First-principles data

[DFT (r2SCAN)] IrCuO3 [P2/m, monoclinic]: largest site-resolved magnetic moment = 0.57 μ_B, magnetization = 0.00 T, unsigned degree of spin polarisation at EF = 0.00 %, lowest energy among non-FM spin configurations, referenced to FM = -51 meV per magnetic atom
[DFT (r2SCAN)] CuVSi [Pnma, orthorhombic]: largest site-resolved magnetic moment = 1.01 μ_B, magnetization = 0.00 T, unsigned degree of spin polarisation at EF = 0.00 %, lowest energy among non-FM spin configurations, referenced to FM = -18 meV per magnetic atom
[r2SCAN+rVV10] CoGeMoSe6 [P6_3mc, hexagonal]: largest site-resolved magnetic moment = 1.07 μ_B, magnetization = 0.00 T, unsigned degree of spin polarisation at EF = 0.00 %, lowest energy among non-FM spin configurations, referenced to FM = -35 meV per magnetic atom
[DFT (r2SCAN)] MnZn2As2 [P42/nmc]: largest site-resolved magnetic moment = 3.98 μ_B, magnetization = 0.00 T, lowest energy among non-FM spin configurations, referenced to FM = -175 meV per magnetic atom
[DFT (r2SCAN)] Cr4Nb2C3 [C2/m, monoclinic]: largest site-resolved magnetic moment = 1.84 μ_B, magnetization = 0.00 T, unsigned degree of spin polarisation at EF = 0.00 %, lowest energy among non-FM spin configurations, referenced to FM = -95 meV per magnetic atom
[r2SCAN+U] V16Bi3O32 [P1, triclinic] (remark: the magnetic order is undecided): largest site-resolved magnetic moment = 1.39 μ_B, magnetization = 0.46 T, lowest energy among non-FM spin configurations, referenced to FM = 1 meV per magnetic atom
[DFT (r2SCAN)] Mn3CuLiSe4 [P-43m, cubic]: largest site-resolved magnetic moment = 4.25 μ_B, magnetization = 0.00 T, lowest energy among non-FM spin configurations, referenced to FM = -114 meV per magnetic atom
[r2SCAN+U] FeAgRbF6 [P-42_1m, tetragonal]: largest site-resolved magnetic moment = 4.00 μ_B, magnetization = 0.00 T, lowest energy among non-FM spin configurations, referenced to FM = -142 meV per magnetic atom
[r2SCAN+rVV10] RuIr2O7 [P21/c]: largest site-resolved magnetic moment = 0.75 μ_B, magnetization = 0.00 T, unsigned degree of spin polarisation at EF = 0.00 %, lowest energy among non-FM spin configurations, referenced to FM = -41 meV per magnetic atom
[r2SCAN+rVV10] SnCr2Se5 [C2, monoclinic] (remark: the magnetic order is undecided): largest site-resolved magnetic moment = 2.92 μ_B, magnetization = 0.10 T, lowest energy among non-FM spin configurations, referenced to FM = -9 meV per magnetic atom
[r2SCAN+U] W2Mn3O8 [C2/c, monoclinic]: largest site-resolved magnetic moment = 4.19 μ_B, magnetization = 0.00 T, lowest energy among non-FM spin configurations, referenced to FM = -46 meV per magnetic atom
[DFT (r2SCAN)] Ti3Fe5Co4Si4 [Fm-3m]: largest site-resolved magnetic moment = 2.93 μ_B, magnetization = 0.00 T, unsigned degree of spin polarisation at EF = 0.00 %, lowest energy among non-FM spin configurations, referenced to FM = -4 meV per magnetic atom
[r2SCANh] WVSrBaO6 [R-3, rhombohedral]: largest site-resolved magnetic moment = 1.80 μ_B, magnetization = 0.00 T, lowest energy among non-FM spin configurations, referenced to FM = -147 meV per magnetic atom
[DFT (r2SCAN)] MnCoNaRbSe3 [P2_12_12_1, orthorhombic]: largest site-resolved magnetic moment = 4.07 μ_B, magnetization = 0.00 T, lowest energy among non-FM spin configurations, referenced to FM = -179 meV per magnetic atom
[r2SCAN+U] Li6Ni2MnSc2VMo4O16 [P222] (remark: the magnetic order is undecided): largest site-resolved magnetic moment = 4.16 μ_B, magnetization = 0.07 T, lowest energy among non-FM spin configurations, referenced to FM = -127 meV per magnetic atom
[r2SCAN+U] SrMnO6S [P-1, triclinic] (remark: the magnetic order is undecided): largest site-resolved magnetic moment = 2.51 μ_B, magnetization = 0.00 T, lowest energy among non-FM spin configurations, referenced to FM = -11 meV per magnetic atom